Relaxed structures from a DFT study of pyridine adsorbed on bare tetragonal W2N(001), of the β-Mo2N type

They can include metastable forms and reference structures, such as a clean host or a free molecule. Learned potentials proposed many of the starting structures, and made any amorphous part.

A slab (C5H5N33W64), relaxed in r2SCAN+rVV10 with the first 48 atoms held:
107
Lattice="12.1025 0 0 0 12.1025 0 0 0 27" pbc="T T F"
W 3.026 0 5
W 9.077 0 5
W 0 3.026 5
W 6.051 3.026 5
W 3.026 6.051 5
W 9.077 6.051 5
W 0 9.077 5
W 6.051 9.077 5
N 4.538 1.513 5.143
N 10.59 1.513 5.143
N 1.513 4.538 5.143
N 7.564 4.538 5.143
N 4.538 7.564 5.143
N 10.59 7.564 5.143
N 1.513 10.59 5.143
N 7.564 10.59 5.143
W 0 0 5.286
W 6.051 0 5.286
W 3.026 3.026 5.286
W 9.077 3.026 5.286
W 0 6.051 5.286
W 6.051 6.051 5.286
W 3.026 9.077 5.286
W 9.077 9.077 5.286
W 1.513 1.513 6.96
W 7.564 1.513 6.96
W 4.538 4.538 6.96
W 10.59 4.538 6.96
W 1.513 7.564 6.96
W 7.564 7.564 6.96
W 4.538 10.59 6.96
W 10.59 10.59 6.96
N 3.026 0 7.103
N 9.077 0 7.103
N 0 3.026 7.103
N 6.051 3.026 7.103
N 3.026 6.051 7.103
N 9.077 6.051 7.103
N 0 9.077 7.103
N 6.051 9.077 7.103
W 4.538 1.513 7.246
W 10.59 1.513 7.246
W 1.513 4.538 7.246
W 7.564 4.538 7.246
W 4.538 7.564 7.246
W 10.59 7.564 7.246
W 1.513 10.59 7.246
W 7.564 10.59 7.246
W 9.075 9.079 8.878
W 6.04 0.012 9.14
N 1.504 1.503 9.085
N 7.566 1.514 9.074
W 3.025 3.027 9.132
W 9.076 3.026 9.143
N 4.548 4.547 9.085
N 10.589 4.538 9.073
W 0.015 6.037 9.139
N 1.514 7.565 9.073
N 7.58 7.579 9.081
W 3.025 9.078 9.143
N 4.538 10.588 9.074
N 10.575 10.574 9.081
W 6.073 6.076 9.177
W 12.078 12.082 9.177
W 3.031 0.01 9.346
W 9.081 0.002 9.345
W 0.005 3.027 9.343
W 6.042 3.02 9.346
W 3.025 6.047 9.343
W 9.064 6.036 9.345
W 0.015 9.09 9.345
W 6.05 9.073 9.345
N 9.086 9.069 10.889
W 4.518 1.533 10.994
W 10.579 1.545 10.977
W 1.524 4.527 10.993
W 7.574 4.506 10.981
W 4.506 7.575 10.977
W 10.547 7.607 10.992
W 7.616 10.539 11.027
W 1.545 10.58 10.981
W 1.505 1.509 11.088
W 7.537 1.5 11.075
W 4.543 4.546 11.088
W 10.617 4.542 11.074
W 1.51 7.538 11.074
W 7.491 7.5 11.145
W 4.552 10.617 11.075
W 10.654 10.663 11.145
N 0.039 0.04 11.422
N 6.02 0.032 11.361
N 3.022 3.03 11.361
N 9.075 3.024 11.362
N 0.019 6.032 11.36
N 6.012 6.013 11.422
N 3.028 9.079 11.362
N 8.016 10.138 13.027
C 10.108 8.048 13.113
C 8.653 7.74 13.246
C 7.687 8.774 13.195
C 10.415 9.504 13.246
C 9.381 10.469 13.195
H 6.701 8.602 13.616
H 9.551 11.455 13.615
H 8.379 6.828 13.769
H 10.731 7.426 13.758
H 11.327 9.779 13.769

A slab (C5H5N33W64), relaxed in r2SCAN+rVV10 with the first 48 atoms held:
107
Lattice="12.1025 0 0 0 12.1025 0 0 0 27" pbc="T T F"
W 3.026 0 5
W 9.077 0 5
W 0 3.026 5
W 6.051 3.026 5
W 3.026 6.051 5
W 9.077 6.051 5
W 0 9.077 5
W 6.051 9.077 5
N 4.538 1.513 5.143
N 10.59 1.513 5.143
N 1.513 4.538 5.143
N 7.564 4.538 5.143
N 4.538 7.564 5.143
N 10.59 7.564 5.143
N 1.513 10.59 5.143
N 7.564 10.59 5.143
W 0 0 5.286
W 6.051 0 5.286
W 3.026 3.026 5.286
W 9.077 3.026 5.286
W 0 6.051 5.286
W 6.051 6.051 5.286
W 3.026 9.077 5.286
W 9.077 9.077 5.286
W 1.513 1.513 6.96
W 7.564 1.513 6.96
W 4.538 4.538 6.96
W 10.59 4.538 6.96
W 1.513 7.564 6.96
W 7.564 7.564 6.96
W 4.538 10.59 6.96
W 10.59 10.59 6.96
N 3.026 0 7.103
N 9.077 0 7.103
N 0 3.026 7.103
N 6.051 3.026 7.103
N 3.026 6.051 7.103
N 9.077 6.051 7.103
N 0 9.077 7.103
N 6.051 9.077 7.103
W 4.538 1.513 7.246
W 10.59 1.513 7.246
W 1.513 4.538 7.246
W 7.564 4.538 7.246
W 4.538 7.564 7.246
W 10.59 7.564 7.246
W 1.513 10.59 7.246
W 7.564 10.59 7.246
W 6.044 12.101 8.874
N 1.507 1.51 9.07
N 7.547 1.486 9.101
W 3.012 3.039 9.141
N 4.54 4.534 9.075
N 10.583 4.532 9.083
W 0.003 6.053 9.13
W 6.05 6.052 9.144
N 1.521 7.571 9.086
N 7.562 7.564 9.073
W 9.092 9.064 9.142
N 4.552 10.601 9.079
N 10.587 10.589 9.072
W 12.098 12.099 9.137
W 9.055 3.016 9.173
W 3.046 9.095 9.18
W 9.099 0.038 9.345
W 12.099 3.026 9.344
W 9.078 6.049 9.34
W 3.026 6.053 9.345
W 0.007 9.082 9.344
W 2.987 12.065 9.326
W 6.066 3.026 9.358
W 6.029 9.057 9.354
N 6.05 12.08 10.88
W 4.592 1.448 10.975
W 10.624 1.503 10.986
W 1.501 4.55 10.989
W 7.556 4.58 10.983
W 4.548 7.526 10.99
W 10.603 7.55 10.987
W 1.482 10.605 10.993
W 7.521 10.626 10.976
W 1.54 1.548 11.07
W 4.509 4.536 11.076
W 10.585 4.538 11.085
W 1.513 7.57 11.089
W 7.594 7.566 11.074
W 4.439 10.545 11.148
W 10.574 10.562 11.073
W 7.644 1.593 11.176
N 0.004 0.006 11.353
N 3.022 3.046 11.368
N 9.117 3.076 11.419
N 0.002 6.049 11.358
N 6.051 6.051 11.369
N 2.985 9.03 11.422
N 9.096 9.05 11.361
C 5.306 1.163 13.063
N 6.76 1.261 13.094
C 6.959 10.866 13.138
C 7.485 0.113 13.193
C 5.474 10.744 13.223
C 4.706 11.942 13.256
H 8.522 0.242 13.49
H 4.857 1.948 13.676
H 7.525 10.136 13.716
H 3.713 11.915 13.691
H 5.084 9.894 13.777

A slab (C5H5N33W64), relaxed in rev-vdW-DF2 with the first 48 atoms held:
107
Lattice="12.1522 0 0 0 12.1522 0 0 0 27.1107" pbc="T T F"
W 3.038 0 5.021
W 9.114 0 5.021
W 0 3.038 5.021
W 6.076 3.038 5.021
W 3.038 6.076 5.021
W 9.114 6.076 5.021
W 0 9.114 5.021
W 6.076 9.114 5.021
N 4.557 1.519 5.164
N 10.633 1.519 5.164
N 1.519 4.557 5.164
N 7.595 4.557 5.164
N 4.557 7.595 5.164
N 10.633 7.595 5.164
N 1.519 10.633 5.164
N 7.595 10.633 5.164
W 0 0 5.308
W 6.076 0 5.308
W 3.038 3.038 5.308
W 9.114 3.038 5.308
W 0 6.076 5.308
W 6.076 6.076 5.308
W 3.038 9.114 5.308
W 9.114 9.114 5.308
W 1.519 1.519 6.989
W 7.595 1.519 6.989
W 4.557 4.557 6.989
W 10.633 4.557 6.989
W 1.519 7.595 6.989
W 7.595 7.595 6.989
W 4.557 10.633 6.989
W 10.633 10.633 6.989
N 3.038 0 7.132
N 9.114 0 7.132
N 0 3.038 7.132
N 6.076 3.038 7.132
N 3.038 6.076 7.132
N 9.114 6.076 7.132
N 0 9.114 7.132
N 6.076 9.114 7.132
W 4.557 1.519 7.276
W 10.633 1.519 7.276
W 1.519 4.557 7.276
W 7.595 4.557 7.276
W 4.557 7.595 7.276
W 10.633 7.595 7.276
W 1.519 10.633 7.276
W 7.595 10.633 7.276
W 9.113 9.116 8.923
N 1.512 1.512 9.128
N 7.596 1.519 9.118
N 4.565 4.564 9.128
N 10.633 4.557 9.117
N 1.519 7.595 9.117
N 7.608 7.607 9.12
N 4.558 10.632 9.118
N 10.621 10.62 9.119
W 6.064 0.012 9.179
W 3.037 3.039 9.172
W 9.113 3.038 9.182
W 0.015 6.061 9.178
W 6.094 6.097 9.215
W 3.038 9.115 9.182
W 12.131 12.135 9.215
W 3.042 0.007 9.39
W 9.124 0.007 9.386
W 0.003 3.039 9.388
W 6.07 3.034 9.39
W 3.038 6.073 9.388
W 9.095 6.057 9.384
W 0.019 9.133 9.384
W 6.07 9.105 9.386
N 9.123 9.106 10.944
W 10.626 1.549 11.042
W 7.603 4.528 11.046
W 4.527 7.603 11.042
W 10.593 7.636 11.042
W 1.548 10.625 11.046
W 1.513 1.516 11.143
W 4.539 1.537 11.054
W 7.574 1.508 11.13
W 1.529 4.547 11.054
W 4.561 4.564 11.143
W 10.654 4.563 11.129
W 1.514 7.574 11.129
W 7.643 10.586 11.077
W 4.569 10.655 11.13
W 7.531 7.537 11.194
W 10.692 10.699 11.194
N 6.047 0.029 11.398
N 3.034 3.042 11.398
N 9.113 3.037 11.399
N 0.017 6.059 11.398
N 3.039 9.116 11.399
N 0.034 0.035 11.456
N 6.042 6.042 11.457
N 8.055 10.174 13.082
C 10.147 8.083 13.177
C 8.691 7.773 13.312
C 7.721 8.808 13.258
C 10.457 9.54 13.312
C 9.421 10.509 13.258
H 6.724 8.637 13.672
H 9.591 11.507 13.672
H 8.416 6.849 13.831
H 10.78 7.451 13.815
H 11.38 9.816 13.83

A slab (C5H5N33W64), relaxed in vdW-DF2 with the first 48 atoms held:
107
Lattice="12.4571 0 0 0 12.4571 0 0 0 27.7911" pbc="T T F"
W 3.115 0 5.146
W 9.343 0 5.146
W 0 3.115 5.146
W 6.228 3.115 5.146
W 3.115 6.228 5.146
W 9.343 6.228 5.146
W 0 9.343 5.146
W 6.228 9.343 5.146
N 4.671 1.557 5.294
N 10.9 1.557 5.294
N 1.557 4.671 5.294
N 7.786 4.671 5.294
N 4.671 7.786 5.294
N 10.9 7.786 5.294
N 1.557 10.9 5.294
N 7.786 10.9 5.294
W 0 0 5.441
W 6.228 0 5.441
W 3.115 3.115 5.441
W 9.343 3.115 5.441
W 0 6.228 5.441
W 6.228 6.228 5.441
W 3.115 9.343 5.441
W 9.343 9.343 5.441
W 1.557 1.557 7.164
W 7.786 1.557 7.164
W 4.671 4.671 7.164
W 10.9 4.671 7.164
W 1.557 7.786 7.164
W 7.786 7.786 7.164
W 4.671 10.9 7.164
W 10.9 10.9 7.164
N 3.115 0 7.311
N 9.343 0 7.311
N 0 3.115 7.311
N 6.228 3.115 7.311
N 3.115 6.228 7.311
N 9.343 6.228 7.311
N 0 9.343 7.311
N 6.228 9.343 7.311
W 4.671 1.557 7.458
W 10.9 1.557 7.458
W 1.557 4.671 7.458
W 7.786 4.671 7.458
W 4.671 7.786 7.458
W 10.9 7.786 7.458
W 1.557 10.9 7.458
W 7.786 10.9 7.458
W 9.341 9.345 9.114
W 3.114 3.115 9.347
W 6.203 0.026 9.412
N 1.558 1.557 9.367
N 7.791 1.558 9.357
W 9.342 3.113 9.356
N 4.672 4.671 9.367
N 10.896 4.671 9.356
W 0.031 6.198 9.411
W 6.235 6.239 9.438
N 1.557 7.79 9.356
N 7.806 7.804 9.378
W 3.116 9.344 9.356
N 4.671 10.894 9.357
N 10.882 10.88 9.378
W 12.447 12.451 9.438
W 3.117 0.003 9.68
W 9.373 0.017 9.681
W 6.226 3.112 9.68
W 12.453 3.11 9.676
W 3.119 6.233 9.676
W 9.298 6.192 9.678
W 6.212 9.313 9.681
W 0.037 9.388 9.678
N 9.352 9.334 11.189
W 4.604 1.625 11.342
W 10.834 1.631 11.339
W 1.616 4.613 11.34
W 7.851 4.598 11.343
W 4.598 7.852 11.339
W 10.824 7.862 11.314
W 1.631 10.835 11.343
W 1.491 1.494 11.443
W 7.697 1.477 11.431
W 4.735 4.738 11.443
W 10.988 4.744 11.429
W 1.485 7.699 11.429
W 7.874 10.812 11.353
W 4.752 10.989 11.431
W 7.681 7.682 11.497
W 11.004 11.005 11.497
N 3.109 3.12 11.619
N 9.341 3.113 11.621
N 3.116 9.345 11.622
N 6.18 0.049 11.735
N 0.033 6.196 11.735
N 0.028 0.03 11.774
N 6.2 6.201 11.774
N 8.295 10.391 13.413
C 10.382 8.306 13.52
C 7.958 9.022 13.637
C 9.664 10.729 13.637
C 8.925 7.995 13.699
C 10.692 9.764 13.699
H 6.963 8.863 14.037
H 9.822 11.725 14.036
H 11.026 7.663 14.119
H 8.66 7.069 14.198
H 11.619 10.03 14.197
